{"formula": "free-standing 2H-WS2 monolayer with Mo at the S site", "xc": "rev-vdW-DF2", "remark": "such values missed their lab check", "(+/0) CTL above the VBM [eV]": 0.29, "donor ionization energy (+/0) [eV]": 1.57, "ε(+1/0) − E_vac [eV]": -5.64, "acceptor ionization energy (0/-) [eV]": 1.57, "(0/-) CTL below the CBM [eV]": 0.29, "ε(0/-1) − E_vac [eV]": -4.36}
{"formula": "4H-SiC", "case": "Pt in an interstitial position", "xc": "HSE06 hybrid DFT", "remark": "a lower state may be missing; spin-orbit coupling matters here, and is left out; less sure for a partly filled d or f shell; the host's gap may be too narrow; this method missed its lab check", "(2+/+) CTL above the VBM [eV]": 0.71, "(2+/+) CTL below the CBM [eV]": 2.43, "(+/0) CTL above the VBM [eV]": 1.00, "donor ionization energy (+/0) [eV]": 2.14}
{"formula": "SiF4 adsorbed on bare MgO(100)", "case": "coverage 0.71 per nm², intact", "xc": "r2SCAN+rVV10", "E_def(surface) [eV]": 0.77, "E_def(adsorbate) [eV]": 3.74, "adsorbate-slab interaction energy, excluding deformation energies [eV]": -6.45, "adsorption energy contribution from nonlocal vdW correlation [eV]": -0.29, "zero-point energy change upon adsorption (ΔZPE) [eV]": 0.03, "maximum harmonic frequency of the adsorbate [cm-1]": 901}
{"formula": "reaction Ni(Me-amd)* + H* → Ni* + HMe-amd* on Si-terminated NiSi2(111)", "case": "HMe-amd: N,N'-dimethylacetamidine, Me-amd: N,N'-dimethylacetamidinate", "xc": "RPBE//rev-vdW-DF2", "E_act vs. separately adsorbed reactants [eV]": 1.57}
{"formula": "otherwise H-covered Si(110)", "case": "band of the symmetric Si-H stretch of SiH3 bonded to Ge (2 modes per cell) at the reacting site after the step Si2H6(g) → SiH3* + SiH3* (at two bonded surface atoms (bare Ge and bare Ge)), 1.3 nm² cell", "xc": "r2SCAN+rVV10", "remark": "not checked against measurements; this method's intensities are noisy on Si and Ge, and weak ones by twofold or more; the product may have lower forms", "IR intensity per cell with the field normal to the surface [km/mol]": 43}
{"formula": "monoclinic ZrO2", "sg": "P2_1/c", "case": "C in an interstitial position, ground-state configuration along the migration path", "xc": "r2SCAN meta-GGA", "remark": "a rival form or path lies close; not checked against measurements", "lowest principal elastic dipole moment at charge +4 and EF = Ev (positive sign: defect expands the lattice) [eV]": 9.9, "median eigenvalue of Pij for q = +4 and EF = Ev (positive = lattice expansion) [eV]": 12.7, "highest principal component of the elastic dipole tensor, P_max (charge state +4, Fermi level at the valence band maximum, positive for expansion of the host) [eV]": 25.3}
{"formula": "gaseous FeCl2(CO)3⁻", "case": "doublet, anion of: tricarbonyldichloroiron", "xc": "PBE0-D3(BJ)//ωB97X-D3(BJ)", "E_elec(S = 3/2) − E_elec(S = 1/2) [eV]": 0.52}
{"formula": "the reaction CH2C(O)CHC(CH2)O* + O* → CH2C(O)CHC(CH)O* + OH* on Co(0001)", "xc": "rev-vdW-DF2", "C-H bond length in the transition state (breaking bond) [Å]": 1.48, "r(H···O) of the newly forming bond in the transition structure [Å]": 1.21, "imaginary frequency of the transition state (magnitude, rigid slab) [cm-1]": 1480, "net charge on the adsorbate at the saddle point (Bader partitioning) [e]": -2.23, "E_ZPE(TS) − E_ZPE(IS) [eV]": -0.15}
{"formula": "gas-phase dissociative ionization e⁻ + TiCpH3 → TiCpH2 + H⁺ + 2 e⁻", "xc": "CCSD(T)//ωB97X-D3(BJ)", "remark": "not checked against measurements; some of this molecule's thresholds have a large triples correction", "0 K thermochemical threshold energy [eV]": 16.08}
{"formula": "gas-phase dissociation TiCl2(NMe2)2⁺ → TiCl2(NMe2) + NMe2⁺", "xc": "ωB97M-V//ωB97X-D3(BJ)", "remark": "not checked against measurements; a ground state's spin is unsure; the ion is taken intact, though it has a lower isomer", "dissociation energy D_0 [eV]": 3.88}
{"formula": "O vacancy near the interface of HfO2 on SiO2 on Si(110)", "case": "in a-HfO2, 4.8 Å from interface 2, the first SiO2–HfO2 interface, 3-fold Hf-coordinated site", "xc": "HSE06 hybrid DFT", "remark": "one site in one model; not converged with the cell's size; a lower structure may be missing; this method missed its lab check; includes rebonding", "vertical trap level ET − EV(Si) for charge +2 → +1 [eV]": 2.29, "ionic relaxation energy in charge state +1 after a vertical transition from charge state +2 [eV]": 1.37, "configuration-coordinate difference ΔQ between the +2 and +1 charge states [amu^½ Å]": 34.4}
{"formula": "rutile TiO2", "case": "(101) film at +3% biaxial strain, space group P1, the ideal rutile cell's axes, single domain at 0 K and fixed strain", "xc": "r2SCAN+rVV10 with PBEsol's Born charges and ε∞", "remark": "this method missed its lab check; r2SCAN+rVV10 missed a lab check of how strain shifts anatase's soft mode; undoped rutile TiO2 comes out much too soft", "electric-field-induced polarisation at 1 MV/cm along the softer of the two film-normal directions [μC cm⁻²]": 17.78, "energy-storage density W at 1 MV/cm normal to the film in the softer sense [J/cm³]": 9.43}